crystal; space group; case; experiment; functional; lattice constant a [Å]; lattice constant c [Å]; density [g/cm³]; mean distance to the nearest neighbour [Å]; shortest distance from Se to its first shell of neighbours [Å]; longest distance from Se to its first shell of neighbours [Å]
nevskite (BiSe); P-3m1, trigonal; (0001) in-plane biaxial strain of -0.5%; "unstrained BiSe (P-3m1): a = 5.99 Å (298 K); unstrained BiSe (nevskite, P-3m1): density = 8.31 g/cm³"; r2SCAN+D3(BJ); 4.193; 23.53; 8.007; 2.919; 2.855; 3.091